Computed values

DFT-r2SCAN gives MgZnO2 (P3m1) (P3m1 order with 50% unlike pairs) (remark: doubtful: it includes the strain energy of another functional's geometry) an energy relative to the P3m1 order with 17% unlike pairs of -3.983 meV/atom.